Simulation summary

[DFT-r2SCAN] PaN in Fm-3m: magnetization M = 0.00 μ_B/atom
[DFT-r2SCAN] Pd3PtS4 in P4_2/m: magnetization M = 0.00 μ_B/atom
[BEEF-vdW] Ca2Ga3 in Fdd2: magnetization M = 0.00 μ_B/atom
[DFT-r2SCAN] MgP2 in P2_1/c: magnetization M = 0.00 μ_B/atom
[DFT-r2SCAN] CO4Ti8 in P-4m2: magnetization M = 0.00 μ_B/atom
[r2SCAN+rVV10] ilmenite-type NaNbO3 in R-3: magnetization M = 0.00 μ_B/atom
[r2SCANh] chalcopyrite BCuSe2 in I-42d: magnetization M = 0.00 μ_B/atom
[DFT-HSE06] ilmenite-type O3TiZn in R-3: magnetization M = 0.00 μ_B/atom
[r2SCANh] AgGaS4Zn2 in I-42m: magnetization M = 0.00 μ_B/atom
[r2SCAN+rVV10] Na4O5W in P-1: magnetization M = 0.00 μ_B/atom
[DFT-r2SCAN] GaPt6Ti in P4/mmm: magnetization M = 0.00 μ_B/atom
[HSEsol] Ga16MgPb7Se16Te16 in C2: magnetization M = 0.00 μ_B/atom
[DFT-r2SCAN] SrCaCu2 in Pmma: magnetization M = 0.00 μ_B/atom
[DFT-r2SCAN] O5Sr2Zn3 in Amm2: magnetization M = 0.00 μ_B/atom
[r2SCAN+U] O20V5W3 in P1 (remark: the magnetic order is undecided): magnetization M = 0.11 μ_B/atom
[HSEsol] Bi12NiO28Ta3 in P1 (remark: the magnetic order is undecided): magnetization M = 0.02 μ_B/atom
[DFT-PBEsol] C2Nb2V in C2/m: magnetization M = 0.00 μ_B/atom
[r2SCANh] Ag8AlRh7S16 in C2/m: magnetization M = 0.00 μ_B/atom
[HSEsol] Ga16Mg8SSe15Te16 in P1: magnetization M = 0.00 μ_B/atom
[DFT-r2SCAN] In3N2Y9 in P-3m1 (remark: the magnetic order is undecided): magnetization M = 0.13 μ_B/atom
[r2SCAN+rVV10] Cs2Se4ZnZr in Fddd: magnetization M = 0.00 μ_B/atom
[DFT-r2SCAN] CuLa2Sb4 in P-4m2: magnetization M = 0.00 μ_B/atom
[DFT-r2SCAN] Al2GeNp in P4/mmm: magnetization M = 0.00 μ_B/atom
[r2SCAN+U] ilmenite-type MnO3V in P-1: magnetization M = 0.00 μ_B/atom
[DFT-HSE06] AlCuHg2Se4 in I-4: magnetization M = 0.00 μ_B/atom
[DFT-PBEsol] Pt2HfSi in Cmcm: magnetization M = 0.00 μ_B/atom
[DFT-r2SCAN] CaO6SnTi2 in I4mm: magnetization M = 0.00 μ_B/atom
[DFT-r2SCAN] Ga2P4SiZn in I-42m: magnetization M = 0.00 μ_B/atom
[DFT-r2SCAN] F6RuSr in P-1 (remark: the magnetic order is undecided): magnetization M = 0.00 μ_B/atom
[r2SCAN+U] Mo11O48SnW12 in Cmmm: magnetization M = 0.64 μ_B/atom
[DFT-HSE06] KNaO3Ti in C2/c: magnetization M = 0.00 μ_B/atom
[DFT-r2SCAN] As15LiZr16 in Im-3m: magnetization M = 0.00 μ_B/atom